Q: What does r2SCAN give for Mn2VGe [Fm-3m]?
A: The elongation of the equilibrium crystal shape is 1, the flatness of the Wulff polyhedron is 1, the average surface energy of the equilibrium crystal shape is 1.526 J/m², the E_form (5 nm NP) is -0.083 eV/atom and the equilibrium crystal shape (ECS) sphericity Ψ is 0.97.

Task: estimate the r2SCAN result for the Li3Zn2Ga9 (001) surface [Immm].
Answer: r2SCAN molecular adsorption energy of H2O -0.71 eV

Task: estimate the r2SCAN result for AgAlSnS4 [I-4].
Answer: compression modulus 36 GPa

Q: What does r2SCAN give for Y4Pb2C [I4/mmm]?
A: The compression modulus is 69 GPa.